| Compound | Space group | Case | Functional | Remark | Hafnium-177 hyperfine interaction tensor eigenvalue closest to zero [MHz] | Hafnium-177 hyperfine interaction tensor eigenvalue with the middle absolute value [MHz] | Principal component of A(¹⁷⁷Hf) with the largest absolute value [MHz] |
|---|---|---|---|---|---|---|---|
| monoclinic HfO2 | P21/c | S on O's site next to Sc on Hf's site, charge 0, spin 1/2, on the O site with 3 Hf at a mean 2.08 Å, about C1 symmetry, nucleus: Hf with 6 O at 2.04 to 2.21 Å and 1 S at 2.85 Å, 2.85 Å from the atom with the most spin | DFT-HSE06 | this charge is never the stable one; the isotropic part lacks core polarization | 4.57 | 4.84 | 13.3 |